Simulation summary

amorphous Ga-Zn-O with Ga:Zn = 1:2, O atom (neighbours Ga at 1.82 Å (which has 4 O), Ga at 1.89 Å (4 O), Ga at 1.91 Å (4 O); 2.5 Å from the defect) at an O vacancy (charge +2; the missing O was bonded to 2 Ga and 2 Zn; nearest metals Zn at 2.1 Å, Ga at 2.2 Å, Ga at 2.5 Å, Zn at 2.6 Å and Zn at 3.1 Å), broadening width 1 eV, energies corrected to reproduce the experimental peak in ZnO; r2SCAN with a full core hole (remark: not checked against measurements; a learned potential made the glass; includes a lasting rearrangement of the glass); X-ray absorption cross-section σ at O K-edge peak 1 of 2: 1.28 Mb; cross section at the 2nd of 2 maxima in the O K-edge NEXAFS: 0.56 Mb
amorphous In₃GaZn₂O₈ with an amorphous Al₂O₃ overlayer, Ga atom (bonded to 4 O at 1.81 to 1.87 Å; 3.4 Å from the defect's centre; 0.2 Å into the amorphous In3GaZn2O8 from the interface) at an O vacancy with added NH (charge +3; spin moment 1 μB; 1.0 Å into the amorphous In3GaZn2O8 from the interface) in a stack; PBEsol ΔSCF on HSE06 geometries (remark: atoms' shifts narrowly missed their lab check; one small model of the interface; the mean of any spin-split line; includes a wider rearrangement of the stack; atoms move off their sites); change in the same atom's Ga 2p binding energy on introducing the defect: 0.58 eV
wurtzite AlN [P6₃mc], Sb_N center, spin-polarized, total moment 0 μB at charge state 0 and 1 μB at charge state -1; DD-r2SCAN (remark: such values missed their lab check); vertical excitation energy from the defect level to the CBM, initial charge state -1: 2.00 eV; vertical emission energy for radiative capture of a hole by the defect in charge state -1: 4.65 eV
4H-SiC, Si_C–Ti_Si complex, most stable geometry for each charge state; r²SCAN (remark: not checked against measurements); (-/0) CTL above the VBM: 2.55 eV; d(ET − EV)/dp, 0/-1 level: 7 meV/GPa; pressure coefficient of the energy separation from the (0/-1) level up to the CBM: -5 meV/GPa
In₂O₃ in the amorphous phase, O atom (of a hydroxyl; neighbours In at 2.15 Å (which has 5 O), In at 2.17 Å (5 O), In at 2.52 Å (6 O); H at 0.989 Å; 0.99 Å from the defect) at an O vacancy holding two H (charge +2; as one H on metal and a hydroxyl; the missing O was bonded to 4 In; nearest metals In at 2.0 Å, In at 2.3 Å, In at 2.4 Å, In at 2.9 Å and In at 4.0 Å); r2SCAN ΔSCF (remark: a learned potential made the glass; without the cell's charged background, about 0.2 eV higher per unit of positive charge); XPS chemical shift ΔEb of the O 1s level relative to its mean in the defect-free film: 1.49 eV
0.25 ML O(hcp)/Ru(0001)-(2×2), C atom (bonded to 3 H and N) of intact adsorbed MeNH2, coverage = 0.99/nm2; r2SCAN ΔSCF on r2SCAN+rVV10 geometries (remark: its lab check passed, but had no case like this); C 1s BE (vs. EF, one-point calibration to experiment): 285.67 eV
2H-MoTe₂ (P63/mmc) substitutionally doped with tantalum to 5.4×10²⁰ cm⁻³ (4.17% of the molybdenum sites), neutral dopants periodically arranged in the layered bulk, cell fixed to the undoped r2SCAN+rVV10 one, spin-orbit interaction omitted; LAK on r2SCAN+rVV10 geometries (remark: not checked against measurements; the sampled k-points may miss some valleys); penetration of the Fermi level into the valence band: 0.097 eV; EC − EF: 1.021 eV
the gas-phase oxidative addition Rh(Me-amd)(CO)2 + CH3CH2I → Rh(Me-amd)(C2H5)I(CO)2, Me-amd: N,N'-dimethylacetamidinate; ωB97M-V//ωB97X-D3(BJ) (remark: this method missed its lab check on transition metals' reaction enthalpies; a species has a lower, rearranged form; the path may end in a higher isomer of the product); reaction enthalpy ΔHr (298 K): -53.0 kJ/mol; reaction Gibbs energy ΔrG at 100 °C and 1 bar: 17.7 kJ/mol; reaction Gibbs energy ΔrG at 200 °C and 1 bar: 37.1 kJ/mol; reaction Gibbs energy ΔrG at 300 °C and 1 bar: 56.3 kJ/mol; reaction Gibbs energy ΔrG at 400 °C and 1 bar: 75.4 kJ/mol